First-principles data

IrNi₈ in I4/mmm, #139; optB88-vdW; magnetization M: 0.62 Bohr magnetons per atom
Cs₂ZnSi in Cmcm, #63; BEEF-vdW; formation enthalpy: -0.03 eV atom⁻¹
Rh3Zn2Sb in P-3m1, -2.4% uniaxial strain along [11-20]; mBEEF; density of states N(E) averaged over approximately EF ± 0.2 eV: 0.366 states/eV per atom
ZnAuAlTe₄ in I4̄, #82; GGA-PBEsol; V/N: 28.6 Å³/atom
Ag8In3Bi in R3m; r2SCAN+SOC; V/N: 20.5 Å³/atom
La₄PdPS₂ in P2/m, #10; r2SCAN meta-GGA; density of states N(E) averaged over approximately EF ± 0.2 eV: 0.580 states/eV per atom
CuCr4AlSe8 in F-43m, +2% uniaxial strain along [110], other dimensions held; DFT-LDA; calculated bandgap: 0.00 eV
Fe₃Cu₄ in R3, #146, +4.5% isotropic strain within the (101̄0) plane; PBEsol+DMFT; max. long-lived d moment (PM state): 2.202 μ_B; largest instantaneous d-shell moment m_inst: 2.551 μ_B
K₂NiCoH₆ in P3̄m1, #164; MACE-MPA-0 (machine-learned potential); V/N: 12.6 Å³/atom
Rb₂CdSnTe₄ in I4̄2m, #121; DFT-LDA (remark: doubtful: it includes the strain energy of another functional's geometry); formation enthalpy: -0.62 eV atom⁻¹
NiAu₆Al in P4/mmm, #123; GGA-PBEsol; V/N: 15.9 Å³/atom
SrTiSb in I4/mmm, #139; v2-sregTM; calculated bandgap: 0.00 eV